Simulation summary

Calculations on ScMn<sub>6</sub>Sn<sub>2</sub>Ge<sub>4</sub> in No. 191 with DFT (r2SCAN) yield a net spin moment of 0.0 Bohr magnetons per atom.
With DFT (r2SCAN), we obtain for B20 FeGe in P213 a net spin moment of 0.0 Bohr magnetons per atom. As measured, it has a saturation moment per atom of 0.5 μB (B20, bulk, field-saturated helimagnet).
Calculations on Sc<sub>2</sub>PaMoO<sub>8</sub> in No. 65 with DFT (r2SCAN) yield a net spin moment of 0.0 Bohr magnetons per atom.
Calculations on EuP5O14 in P21/c with DFT (r2SCAN) yield a net spin moment of 0.3 Bohr magnetons per atom.
Calculations on LiCrO<sub>2</sub> in No. 227 with r²SCAN+U yield a net spin moment of 0.0 Bohr magnetons per atom.
Calculations on TiPtGa2 in Cmcm with DFT (r2SCAN) yield a net spin moment of 0.1 Bohr magnetons per atom.
With r²SCAN+rVV10, we obtain for Mn<sub>3</sub>PS<sub>8</sub> in No. 166 a net spin moment of 0.0 Bohr magnetons per atom.
Calculations on Co<sub>2</sub>Ga<sub>3</sub> in No. 164 with DFT (r2SCAN) yield a net spin moment of 0.3 Bohr magnetons per atom.
With DFT (r2SCAN), we obtain for Sc3US6 in P2_1/m a net spin moment of 0.0 Bohr magnetons per atom.
With DFT (r2SCAN), we obtain for Sc2Co5AlB2 in P4/mbm a net spin moment of 0.0 Bohr magnetons per atom.
Calculations on NaNpSn<sub>2</sub>Cl<sub>8</sub> in No. 2 with r²SCAN+rVV10 yield a net spin moment of 0.3 Bohr magnetons per atom.
With r²SCAN+U, we obtain for FeAu<sub>2</sub>ScO<sub>6</sub> in No. 15 a net spin moment of 0.0 Bohr magnetons per atom.
With DFT (r2SCAN), we obtain for VNiGe in No. 194 a net spin moment of 0.0 Bohr magnetons per atom.
Calculations on Y<sub>2</sub>Mn<sub>12</sub>As<sub>7</sub> in No. 174 with DFT (r2SCAN) yield a net spin moment of 0.0 Bohr magnetons per atom.
Calculations on MnPd3Zn2 in Cmmm with DFT (r2SCAN) yield a net spin moment of 0.0 Bohr magnetons per atom.
With DFT (r2SCAN), we obtain for Ca7InN4 in Pbam a net spin moment of 0.0 Bohr magnetons per atom.
Calculations on Ti<sub>2</sub>V<sub>3</sub>Mn in No. 166 with DFT (r2SCAN) yield a net spin moment of 0.0 Bohr magnetons per atom.
With DFT (r2SCAN), we obtain for Fe<sub>4</sub>Pt<sub>5</sub>Al in No. 123 a net spin moment of 1.4 Bohr magnetons per atom.
Calculations on Ca6AlSb2 in P-62m with r²SCAN+rVV10 yield a net spin moment of 0.1 Bohr magnetons per atom.
Calculations on Sr<sub>2</sub>CoPdAs<sub>4</sub> in No. 38 with DFT (r2SCAN) yield a net spin moment of 0.0 Bohr magnetons per atom.
With r²SCAN+rVV10, we obtain for NaInPu<sub>2</sub>Cl<sub>8</sub> in No. 10 a net spin moment of 0.0 Bohr magnetons per atom.
Calculations on silver jarosite (AgFe<sub>3</sub>(SO<sub>4</sub>)<sub>2</sub>(OH)<sub>6</sub>) with r²SCAN+U yield a net spin moment of 0.0 Bohr magnetons per atom.
With r²SCAN+U, we obtain for Ba<sub>2</sub>Co<sub>4</sub>O<sub>7</sub>Cl in No. 2 a net spin moment of 0.4 Bohr magnetons per atom.
Calculations on Li<sub>3</sub>Ni<sub>4</sub>O<sub>8</sub> in No. 12 with r²SCAN+U yield a net spin moment of 0.1 Bohr magnetons per atom.